- orthorhombic ScTiSi2 (space group Amm2, orthorhombic): DFT-r2SCAN absorption cross section per unit volume of a small sphere in water from 400 to 700 nm 13 μm²/μm³, absorption cross section per unit volume of a small sphere in water from 700 to 1350 nm 6.1 μm²/μm³
- triclinic C9H12Cl2NO4P (space group P-1, triclinic): DFT-HSE06 calculated energy band gap 3.44 eV
- Mg3Zn3In8 (space group Immm): DFT-r2SCAN unscreened intraband plasma energy 7.18 eV, minimum unscreened plasma energy over polarizations 6.42 eV, lowest plasmon energy 11.28 eV, plasmonic figure of merit −ε′/ε″ at 633 nm 1.4, solar energy absorption of an opaque layer 15 %, luminous transmittance T_lum for a 10 nm thin film 14 %
- CsZn2HP2O8 (space group Cmce): DFT-r2SCAN bulk modulus K 43 GPa
- Ti3Pd4 (space group I4/mmm): DFT-r2SCAN volume per atom 15.5 Å³ per atom
- cubic ZnMnFe4O8 (space group F-43m, cubic): DFT-HSE06 maximum magnitude of the atomic-sphere moment μ(Fe) 4.04 μ_B, maximum magnitude of the atomic-sphere moment μ(Mn) 3.95 μ_B, maximum magnitude of the atomic-sphere moment μ(O) 0.29 μ_B
- orthorhombic Ba3Au3Zn2 (space group Cmcm, orthorhombic): DFT-r2SCAN elastic constant C44 8.1 GPa, elastic constant C55 13.1 GPa, elastic constant C66 13.0 GPa
- Y4Ni4Al (space group C2/m): DFT-r2SCAN elastic constant C44 26.1 GPa, elastic constant C55 34.3 GPa, elastic constant C66 28.6 GPa, elastic constant C15 4.1 GPa, elastic constant C25 -0.8 GPa, elastic constant C35 -2.9 GPa
- tetragonal BaMg2Hf2O7 (space group I4/mmm, tetragonal): r2SCAN+SOC VB spin splitting 0.00 meV, valence-band linear Rashba/Dresselhaus spin-splitting coefficient 0.00 eV Å, spin splitting of the conduction band 0.00 meV, coefficient α of the linear-in-k spin splitting in the conduction band 0.00 eV Å
- tetragonal Cs2PtBr2F4 (space group I4/mmm, tetragonal): r2SCAN+rVV10 distance between the nearest platinum and fluorine atoms 1.96 Å, distance between the nearest platinum and bromine atoms 2.46 Å, distance between the nearest cesium and fluorine atoms 3.30 Å
- orthorhombic PbEuZr2O6 (space group Imm2, orthorhombic): DFT-r2SCAN ΔE_hull 52 meV per atom, cohesion energy 6.47 eV/atom, crystallographic density D_x 7.58 g/cm³, formation energy E_f calculated with spin–orbit coupling (SOC) -3.095 eV/atom
- orthorhombic Ti2NbMo3 (space group Imma, orthorhombic): DFT-r2SCAN DOS at the Fermi level 1.47 per eV per atom